Simulation summary

Q: What does transition-state theory on optB88-vdW//r²SCAN+rVV10 give for Mo(CO)6 adsorbed on W(110), with half a layer of O in threefold hollows (2×1) (1.13 nm² cell) (remark: not checked against measurements; a bond of the adsorbed molecule is much longer than in the gas)?
A: The Arrhenius activation energy of molecular desorption (250 °C) is 0.70 eV, the log10 of the rate constant of molecular desorption in s⁻¹ (150 °C) is 10.5 and the log10 of the rate constant of molecular desorption in s⁻¹ (250 °C) is 12.1.

Q: What does transition-state theory on HSE06-D3(BJ)//r²SCAN+rVV10 give for ZrCl4 adsorbed on a full inhibitor layer of butanethiol (bound by BuSH + OH* → C4H9S* + H2O; 3.3 per nm²) on amorphous HfO2 with 6.7 OH per nm² (1.19 nm² cell) (remark: not checked against measurements; one patch of a glass that a learned potential made; with estimated vibrations)?
A: The Arrhenius activation energy of molecular desorption (250 °C) is 1.70 eV, the log10 of the rate constant of molecular desorption in s⁻¹ (150 °C) is -1.2, the log10 of the rate constant of molecular desorption in s⁻¹ (250 °C) is 2.7 and the log10 of the rate constant of molecular desorption in s⁻¹ (350 °C) is 5.3.

Q: What does transition-state theory on HSE06-D3(BJ)//r²SCAN+rVV10 give for Si(NCO)4 adsorbed on a full inhibitor layer of (dimethylamino)trimethylsilane (bound by SiMe3(NMe2) + H* → SiC3H9* + C2H7N; 0.7 per nm²) on methylated amorphous SiO2 (a model of SiOCH), with 2.8 Si-CH3 and 1.4 OH per nm² (1.45 nm² cell) (remark: not checked against measurements; one patch of a glass that a learned potential made; the slab may have a lower form; with estimated vibrations)?
A: The Arrhenius activation energy of molecular desorption (250 °C) is 0.74 eV, the log10 of the rate constant of molecular desorption in s⁻¹ (150 °C) is 9.0, the log10 of the rate constant of molecular desorption in s⁻¹ (250 °C) is 10.7 and the log10 of the rate constant of molecular desorption in s⁻¹ (350 °C) is 11.8.

Q: What does transition-state theory on optB88-vdW//r²SCAN+rVV10 give for RuO4 adsorbed on a full inhibitor layer of thiophene (bound by thiophene → C4H3S* + ½ H2; 4.7 per nm²) on bare copper(111) (1.48 nm² cell) (remark: not checked against measurements; it binds more strongly between the inhibitors; the adsorbed precursor is ionized, so this holds only at about one per cell; with estimated vibrations)?
A: The Arrhenius activation energy of molecular desorption (250 °C) is 0.84 eV, the log10 of the rate constant of molecular desorption in s⁻¹ (150 °C) is 5.4, the log10 of the rate constant of molecular desorption in s⁻¹ (250 °C) is 7.3 and the log10 of the rate constant of molecular desorption in s⁻¹ (350 °C) is 8.6.

Task: estimate the transition-state theory on rev-vdW-DF2//r²SCAN+rVV10 result for (cyclopentadienyl)tris(dimethylamido)hafnium adsorbed on TiN(111) capped with a complete NH layer in place of the next N layer (0.93 nm² cell) (remark: not checked against measurements).
Answer: Arrhenius activation energy of molecular desorption (250 °C) 0.68 eV, log10 of the rate constant of molecular desorption in s⁻¹ (150 °C) 11.1 and log10 of the rate constant of molecular desorption in s⁻¹ (250 °C) 12.7

Q: What does transition-state theory on r²SCAN+rVV10 give for tris(tert-butoxy)(hydroxy)silane adsorbed on a full inhibitor layer of aniline (bound by aniline → C6H6N* + ½ H2; 1.9 per nm²), less one molecule per cell, on bare ruthenium(0001) (1.57 nm² cell) (remark: not checked against measurements; with estimated vibrations)?
A: The Arrhenius activation energy of molecular desorption (250 °C) is 2.05 eV, the log10 of the prefactor of molecular desorption in s⁻¹ (250 °C) is 19.2, the log10 of the rate constant of molecular desorption in s⁻¹ (150 °C) is -5.2, the log10 of the rate constant of molecular desorption in s⁻¹ (250 °C) is -0.5 and the log10 of the rate constant of molecular desorption in s⁻¹ (350 °C) is 2.6.

Q: What does transition-state theory on r²SCAN+rVV10 give for bis(cyclopentadienyl)dihydridomolybdenum adsorbed on a full inhibitor layer of acetic acid (bound by AcOH → C2H3O* + O* + ½ H2; 3.9 per nm²) on bare molybdenum(110) (1.54 nm² cell) (remark: not checked against measurements; with estimated vibrations)?
A: The Arrhenius activation energy of molecular desorption (250 °C) is 0.73 eV, the log10 of the prefactor of molecular desorption in s⁻¹ (250 °C) is 17.0, the log10 of the rate constant of molecular desorption in s⁻¹ (150 °C) is 8.3, the log10 of the rate constant of molecular desorption in s⁻¹ (250 °C) is 10.0 and the log10 of the rate constant of molecular desorption in s⁻¹ (350 °C) is 11.1.

Q: What does transition-state theory on rev-vdW-DF2//r²SCAN+rVV10 give for tricarbonyl(trimethylenemethane)ruthenium adsorbed on a full inhibitor layer of (dimethylamino)trimethylsilane (bound by SiMe3(NMe2) → SiMe3(NMe2)*; 0.9 per nm²) on amorphous Al2O3 surface with 7.2 F atoms per nm² (1.11 nm² cell) (remark: not checked against measurements; one patch of a glass that a learned potential made; the slab has a lower form; with estimated vibrations)?
A: The Arrhenius activation energy of molecular desorption (250 °C) is 0.62 eV, the log10 of the rate constant of molecular desorption in s⁻¹ (150 °C) is 10.2, the log10 of the rate constant of molecular desorption in s⁻¹ (250 °C) is 11.6 and the log10 of the rate constant of molecular desorption in s⁻¹ (350 °C) is 12.5.

Task: estimate the transition-state theory on r²SCAN+rVV10 result for tricarbonyl(2,3-dimethylbutadiene)ruthenium adsorbed on OH- and H-passivated Si(100)-(2×1) with one of each on every dimer and the OH groups lined up on a single side of the row (1.18 nm² cell) (remark: not checked against measurements).
Answer: Arrhenius activation energy of molecular desorption (250 °C) 0.59 eV, log10 of the prefactor of molecular desorption in s⁻¹ (250 °C) 18.1, log10 of the rate constant of molecular desorption in s⁻¹ (150 °C) 11.1 and log10 of the rate constant of molecular desorption in s⁻¹ (250 °C) 12.4